compound & space group & case & method & remark & result \\
\hline
SiH3Cl adsorbed on Si/Ti-terminated C54-TiSi2(131) (axes a < b < c) & - & - & RPBE//rev-vdW-DF2 & the same calculation in rev-vdW-DF2 missed its lab check on binding energies; some starts fell apart, so it may be short-lived & harmonic free energy of adsorption at 10 Pa (200 °C) 0.50 eV; harmonic free energy of adsorption at 10 Pa (300 °C) 0.74 eV; harmonic free energy of adsorption at 10 Pa (400 °C) 0.99 eV \\
acetylacetone (enol) adsorbed on fluorinated bixbyite In2O3(111), with 3.4 bridging F per nm² & - & molecular adsorption, coverage 0.56 nm⁻² & rev-vdW-DF2//r2SCAN+rVV10 & not checked against measurements; at best metastable, as a reacted form is lower in r2SCAN+rVV10; a bond of the surface opens & adsorption energy (negative if bound) -1.41 eV \\
gaseous SnOI & - & name: iodooxotin & CCSD(T)//ωB97X-D3(BJ) & not checked against measurements & vertical ionization energy 9.50 eV; adiabatic ionization energy (the cation is rearranged) 7.47 eV; adiabatic electron affinity 3.50 eV \\
amorphous silicon oxycarbide with 9% C and no H (modelled as Si42C10O64) & - & one H2 molecule, at one cell's bottleneck, in a ring of 7 Si and 7 O atoms, centred 2.3 Å from the nearest atom of the undisturbed glass, closest contact H to O 2.21 Å & PBE0-D3(BJ) on r2SCAN+rVV10 geometries & not checked against measurements; the glass is a bond-switching model & barrier to permeation (highest point of the easiest path through the glass, relative to the free gas) 0.18 eV; barrier to diffusion (highest point of the easiest path through the glass, relative to the lowest site) 0.33 eV \\
2H-WSe2 & P63/mmc & Ru on W's site & r2SCAN+rVV10 & the spin is unsure & unpaired electrons (charge +2) 0.0; unpaired electrons (charge +1) 1; unpaired electrons (charge 0) 0.0; local moment on the Ru atom (charge +1, in its PAW sphere) 0.30 μB \\
amorphous organosilicate dielectric (SiCOH) containing one -CH3 group per silicon atom (simulated as Si22C22O33H66) & - & one N2 molecule, bottleneck geometry for a single cell: centre to nearest atom of the empty glass 1.95 Å, shortest guest–glass separation N···H 2.54 Å & transition-state theory on r2SCAN+rVV10 & not checked against measurements; the glass is a bond-switching model; the top is approximate, as no saddle converged; uncertain by an order of magnitude or more; a real film may be far more permeable & log10 of the permeability in mol/(m s Pa) (that cell's, dilute gas, 25 °C) -16.1; log10 of the permeability in mol/(m s Pa) (that cell's, dilute gas, 200 °C) -15.3; log10 of the permeability in mol/(m s Pa) (that cell's, dilute gas, 400 °C) -14.8 \\
perovskite (SrTiO3)_4 containing 1 Sr-site La and 1 Ti-site Al & - & energetically most favorable arrangement found, (001) epilayer at -1% biaxial strain, P2 space group, pseudocubic frame with a ≤ b & PBEsol & the same calculation in r2SCAN+rVV10 missed its lab check; for one orientation of the dopants; r2SCAN+rVV10 missed a lab check of how strain shifts anatase's soft mode; omits the quantum motion that keeps real SrTiO3 non-polar & soft-mode frequency along a 92 cm-1; soft-mode frequency along b 42 cm-1; soft-mode frequency along c 144 cm-1; soft-mode share of the ionic permittivity along a 0.13; soft-mode share of the ionic permittivity along b 0.31; soft-mode share of the ionic permittivity along c 0.41 \\
reaction W((CH3)3CN)2* + O* → W(CH3C(CH2)(CH3)N)((CH3)3CN)* + OH* on W(110) & - & - & harmonic transition-state theory on rev-vdW-DF2 & this method missed its lab check on barriers; a ligand is bound by another atom than usual & log10 of the backward rate constant in s⁻¹ (300 °C, per site at unit coverages) 5.3 \\
3C-SiC:Te (F-43m, [Te] = 3.0×10²¹ cm⁻³, 6.25% of C sites) & - & periodic dopants in the neutral charge state, lattice vectors of the r2SCAN-relaxed undoped host, spin-orbit effects omitted & LAK on r2SCAN geometries & not checked against measurements & shift on doping of the lowest level into which the conduction band edge splits -1.807 eV; spectral weight of the lowest level into which the conduction band edge splits 31 %; shift on doping of the second-lowest level into which the conduction band edge splits 0.086 eV; spectral weight of the second-lowest level into which the conduction band edge splits 66 % \\
gaseous Ru(chd) & - & name: (1,3-cyclohexadiene)ruthenium & B2GP-PLYP-D3(BJ)//ωB97X-D3(BJ) & not checked against measurements & vertical ionization energy 6.33 eV; adiabatic ionization energy 6.21 eV; vertical electron affinity 0.34 eV; adiabatic electron affinity 0.38 eV; anion vertical detachment energy 0.35 eV \\
adsorbate-free monoclinic WO3(001) surface & - & ordered monolayer of the sulfonic acid C4H10O3S (R-SO3H → RSO3* + H*, R = butyl, H* on a surface anion) & optB88-vdW on rev-vdW-DF2 geometries & not checked against measurements; a small difference, which magnifies errors; at one density or more, protons moved, so the layer isn't quite the equation's product & reaction energy per added molecule (on going from 1.84 to 3.69 per nm², negative if favourable) -1.7 eV \\
amorphous InGaZnO4 cooled from the melt at 3 K/ps & - & O atom (bonded to 1 In, 2 Ga and 1 Zn; 2.89 Å from the defect) at an O vacancy holding two H (charge 0; as two H on metals; the missing O was bonded to 1 In, 1 Ga and 1 Zn; nearest metals Zn at 2.1 Å, In at 2.1 Å, Zn at 2.7 Å, Ga at 3.0 Å and Ga at 3.1 Å) & HSE06 on r2SCAN geometries & such values missed their lab check; a learned potential made the glass; the sign means little, as η is near 1 & quadrupole coupling C_Q of ¹⁷O -3.05 MHz \\
the reaction SiCl4* → SiCl3* + Cl* on Co/Si-terminated CoSi(100) & - & - & harmonic transition-state theory on RPBE//rev-vdW-DF2 & the reactant is unbound in this method, so this means little & log10 of the forward rate constant in s⁻¹ (200 °C) 4.1; log10 of the forward rate constant in s⁻¹ (300 °C) 5.6; log10 of the forward rate constant in s⁻¹ (400 °C) 6.6 \\
freestanding (-101)-oriented monoclinic HfO2 (P21/c) thin film with a thickness of 4 cation layers & - & without adsorbed species & PBEsol on r2SCAN+rVV10 geometries & not checked against measurements; the film left that phase as it relaxed, and what it became depends on the search & excess energy per surface area (mean of both faces, relative to the crystal) 1.397 J/m²; energy relative to the bulk monoclinic (P21/c) phase 756.2 meV per cation; magnitude of the difference between its faces' vacuum levels 0.00 eV \\
alpha-Si3N4 & - & interstitial tantalum atom & HSE06 & a lower state may be missing; spin-orbit coupling matters here, and is left out; less sure for a partly filled d or f shell; the carriers may be the host's own; a charge may not be stable; the host's gap may be too narrow; this method missed its lab check & transition level above valence band (-2/-3) 5.60 eV; transition level below conduction band (-2/-3) 0.53 eV \\
the aqueous cleavage of the Mo-O bond of MoO2(OH)-OMoO2OH (a cluster model of MoO3) by H2SO4 & - & 3 further explicit waters, etchant at 1 mol/L, its parts already together, a path on which the metal first binds the new group & LC-ωPBE-D3(BJ)/SMD//B3LYP-D4 & this method missed its lab check; rough, as its top isn't a saddle; the metal has fewer neighbors than in many solids, so may react far more easily than its film; the metal may hold too few waters; ωB97M-V's barriers on metals are below measured ones; forms with a further bridge, which can be much lower, were left out & Gibbs energy barrier at 25 °C (largest rise from the reactants or any minimum reached first) 45.5 kJ/mol; log10 of the Eyring rate per bond in s⁻¹ (25 °C, 1 mol/L of preassociated etchant) 4.8 \\
interstitial H near the interface of orthorhombic Hf0.5Zr0.5O2(100) on amorphous SiO2 & - & 2.8 Å into the amorphous SiO2 from interface 2, bonded to 1 O at charge +1, bonded to 1 Si + 1 Zr at charge -1 & HSE06 & one site in one model; a metastable level; its depth differs with its charge; this method missed its lab check; includes rebonding & vertical level above valence band of orthorhombic Hf0.5Zr0.5O2 (charge -1 to 0) 0.08 eV; relaxation energy after the vertical transition (charge -1 to 0) 2.26 eV; mass-weighted displacement ΔQ between the charge states (0/-1) 4.9 amu^½ Å \\
vacuum-separated Hf0.5Zr0.5O2 (100) slab containing 6 cation planes and constructed from the antipolar orthorhombic structure (space group Pbca) & - & Miller indices referred to a 10.0 × 5.2 × 5.1 Å cell, alternating Hf and Zr planes, 1×2 supercell, clean surfaces & HSE06 on r2SCAN+rVV10 geometries & not checked against measurements; the k-mesh can miss a band edge & electron affinity (from the bulk band edge, mean of both faces) 2.98 eV \\
amorphous 4:2:3 indium-gallium-zinc oxide & - & O atom (bonded to 1 In and 3 Zn; 3.91 Å from the defect) at an O vacancy (charge +2; the missing O was bonded to 2 In and 2 Zn; nearest metals In at 2.2 Å, Zn at 2.3 Å, Zn at 2.4 Å, In at 2.5 Å and In at 3.4 Å) & r2SCAN & not checked against measurements; a learned potential made the glass; without the cell's charged background, about 0.2 eV higher per unit of positive charge; with the core hole its sign may differ & initial-state O 1s binding-energy shift (relative to its element's mean in the defect-free film) 0.32 eV; initial-state O 1s binding-energy shift (relative to the same atom without the defect) 0.06 eV \\
fluorine substituting for oxygen in amorphous indium gallium zinc oxide (In:Ga:Zn = 3:1:2) & - & E_F − E_CBM = 0, vs. ½F2 and ½O2 & HISS & a learned potential made the glass; not checked against measurements; some sites trap no further electrons & standard deviation over sites of the formation energy (charge +1) 0.39 eV \\
silanol-terminated α-quartz SiO2(0001) slab (geminal SiOH: 9.7 nm⁻²) & - & C atom (in a molecule with no bond to the surface; bonded to 3 H and N; one of 2 alike) of intact adsorbed HNMe2, surface coverage 0.70 nm⁻² & r2SCAN ΔSCF on r2SCAN+rVV10 geometries & not checked against measurements & core-level C 1s binding-energy shift (relative to C bonded to 3 H and N in gaseous HNMe2) 0.95 eV; initial-state part of the C 1s shift (relative to C bonded to 3 H and N in gaseous HNMe2) 1.76 eV; final-state (screening) part of the C 1s shift (relative to C bonded to 3 H and N in gaseous HNMe2) -0.81 eV \\
Al2O3 (amorphous) & - & reaction Al-O + CH3OH → Al-OCH3 + H-O of one molecule with one Al-O bond, for one 2.08 Å Al–O bond chosen for its low-energy transition state, attacked Al coordinated by 5 O, leaving O by 3 Al, Al–O–Al angles 88° and 125° to that bond & PBE0-D3(BJ) on r2SCAN+rVV10 geometries & a learned potential made the glass & theoretical gap of the cell at Γ (before the molecule comes) 6.23 eV; theoretical gap of the cell at Γ (with the molecule beside it, before it reacts) 6.42 eV \\
aqueous cleavage of the Si-N bond of SiH3-NHSiH3 (a cluster model of hydrogen-rich nitride or polysilazane) by F⁻ & - & microsolvated by 3 extra waters, 1 mol/L etchant, associative route & ωB97M-V/SMD//B3LYP-D4 & this method missed its lab check; rough, as its top isn't a saddle; ωB97M-V's Si-N barriers are far below those from measured etch rates & gas-phase electronic part of the Gibbs energy barrier at 25 °C -3.3 kJ/mol; continuum solvation part of the Gibbs energy barrier at 25 °C 32.5 kJ/mol; zero-point part of the Gibbs energy barrier at 25 °C -1.5 kJ/mol; thermal enthalpy part of the Gibbs energy barrier at 25 °C 1.2 kJ/mol; entropic (-TΔS) part of the Gibbs energy barrier at 25 °C 46.0 kJ/mol \\
H_O (one H on an O site) in amorphous In-Ga-Zn oxide with In:Ga:Zn = 2:1:2 & - & per-site values, averaged & HSE06 (relaxed in HSE06) + transition-state theory with r2SCAN prefactors & a learned potential made the glass; not checked against measurements & log10 of the lowest-barrier hop's rate per second (charge +1, H moves among the metals, at 100 °C) -10.2; log10 of the lowest-barrier hop's rate per second (charge +1, H moves among the metals, at 250 °C) -3.5; log10 of the lowest-barrier hop's rate per second (charge +1, H moves among the metals, at 400 °C) 0.3 \\
chlorine substituting for oxygen in amorphous indium gallium zinc oxide (In:Ga:Zn = 1:3:6) & - & per-site values, averaged & DD-PBE0 & a learned potential made the glass; not checked against measurements & reaction energy of filling the O vacancy (negative if favourable) (from ½Cl2, charge 0 when empty and +1 when filled, Fermi level at the conduction band minimum) -1.35 eV; reaction energy of filling the O vacancy (negative if favourable) (from ½Cl2, charge +2 when empty and +1 when filled, Fermi level at the conduction band minimum) -2.77 eV \\
amorphous SiO2 with one OH group per six Si atoms (Si36O75H6 model) & - & one NH3 molecule, bottleneck of one cell, ring = 10 Si + 10 O, d(bottleneck center–nearest atom) = 2.37 Å in the unperturbed host, guest–host d_min = 1.88 Å for H···O & rev-vdW-DF2 on r2SCAN+rVV10 geometries & not checked against measurements; the glass is a bond-switching model; a lower path may be missing & barrier to permeation (highest point of the easiest path through the glass, relative to the free gas) 0.35 eV; barrier to diffusion (highest point of the easiest path through the glass, relative to the lowest site) 1.03 eV \\
Al-terminated (100) surface of CsCl-type NiAl with one Ni adatom per supercell & - & surface unit cell of area 131 Å² & r2SCAN & - & mean Al-Ni bond length between added atoms and the substrate 2.34 Å; mean Ni-Ni bond length between added atoms and the substrate 2.84 Å \\
gaseous SnH2(NCMe) & - & name: (acetonitrile)dihydridotin & ωB97M-V without VV10//ωB97X-D3(BJ) & - & dipole moment 7.08 D \\
CClBr2⁺ formation from gas-phase CHClBr2 (e⁻ + CHClBr2 → CClBr2⁺ + H + 2e⁻) & - & - & ωB97M-V//ωB97X-D3(BJ) & - & thermochemical threshold energy at 0 K 11.81 eV \\
Si-Si bond cleavage in Si(OH)3-SiH3 (a cluster model of silicon) by HF in aqueous solution & - & microsolvated by 2 extra waters, 1 mol/L etchant, associative route & r2SCAN-D4/SMD//B3LYP-D4 & this method missed its lab check & Gibbs energy of the reactant complex relative to the separated reactants (25 °C) 12.8 kJ/mol; Gibbs energy of the first transition state relative to the separated reactants (Si-F forms and 2 H transfers, 25 °C) 46.3 kJ/mol; Gibbs energy of the intermediate relative to the separated reactants (adduct, 25 °C) 40.4 kJ/mol; Gibbs energy of the second transition state relative to the separated reactants (Si-Si breaks and 2 H transfers, 25 °C) 77.2 kJ/mol; Gibbs energy of the product complex relative to the separated reactants (25 °C) -116.7 kJ/mol \\
β-Ga2O3(010) capped with amorphous SiO2 & - & Ga atom (bonded to 4 O at 1.83 to 1.88 Å; 5.3 Å into the β-Ga2O3 from the interface) in a stack & HSE06 ΔSCF & atoms' shifts narrowly missed their lab check; one small model of the interface & core-level Ga 2p binding-energy shift (relative to the mean line inside the β-Ga2O3) 0.14 eV \\
gas-phase dissociative electron attachment e⁻ + Me2S2 → CH3SSCH2⁻ + H & - & parent molecule: dimethyl disulfide & B2GP-PLYP-D3(BJ)//ωB97X-D3(BJ) & not checked against measurements & thermochemical threshold energy at 0 K 2.41 eV \\